Calculated properties

Calculations on Ni3Pd3SiAs2 [P-62m] with DFT-r2SCAN yield a shear modulus μ of 39 GPa and an E-modulus of 108 GPa.
With DFT-r2SCAN, we obtain for sodium hydroxide [Pnma] a shear modulus μ of 15.4 GPa and an E-modulus of 39.6 GPa.
Calculations on ZrCu2Si2 [I4/mmm] with DFT-r2SCAN yield a shear modulus μ of 77 GPa and an E-modulus of 199 GPa.
With DFT-r2SCAN, we obtain for Cs2TlGaF6 [Fm-3m] a shear modulus μ of 16 GPa and an E-modulus of 43 GPa.
Calculations on RbNiO2 [Pmmn] with r2SCAN+rVV10 yield a shear modulus μ of 29 GPa and an E-modulus of 76 GPa.
With DFT-r2SCAN, we obtain for GdAuGa [Imm2] a shear modulus μ of 50 GPa and an E-modulus of 128 GPa.
Calculations on ScFeGe [P-62m] with DFT-r2SCAN yield a shear modulus μ of 73 GPa and an E-modulus of 181 GPa.
Calculations on LiNbCo2H6 [Fm-3m] with DFT-r2SCAN yield a shear modulus μ of 44 GPa and an E-modulus of 121 GPa.
With DFT-r2SCAN, we obtain for YSbTe [P4/nmm] a shear modulus μ of 30 GPa and an E-modulus of 78 GPa.
Calculations on LiLa4AuO8 [Cmmm] with DFT-r2SCAN yield a shear modulus μ of 56 GPa and an E-modulus of 146 GPa.
Calculations on ZrPtAl [Pnma] with DFT-r2SCAN yield a shear modulus μ of 63 GPa and an E-modulus of 168 GPa.
With r2SCAN+U, we obtain for orthorhombic perovskite CaCoO3 a shear modulus μ of 63 GPa and an E-modulus of 161 GPa.